Simulation summary

## Bi4SOSe2Cl4 [Cm]
r2SCAN+D3(BJ) results
remark: doubtful: the cell and its end members may not have kept one structure
excess enthalpy over a mechanical mixture of P3m1 Bi2SSeCl2 and P3m1 Bi2OSeCl2: -2.543 meV/atom